DFT results

| crystal | functional | average segregation energy per defect [eV] | grain boundary energy per unit area [J/m2] | GB expansion e_GB [Å] |
|---|---|---|---|---|
| Cu Σ11(113) grain boundary with Si substituted at the tight site | PET-MAD (a learned potential) | 0.262 | 0.74 | 1.24 |